Simulation summary

a free-standing (112) film of 8 cation layers cut from tetragonal (P42/nmc) ZrO2, indexed on a 3.6 × 3.6 × 5.2 Å cell, with 5 H2O taken up on each face per 37 Å² cell / r²SCAN+rVV10 (remark: not checked against measurements; the bare film is only metastable; it may have no barrier to the lower form; some molecules are loosely bound and turn easily; sensitive to the arrangement of H; only metastable) / change in ionisation energy from the bare film (from the bulk band edge, mean of both faces): -1.08 eV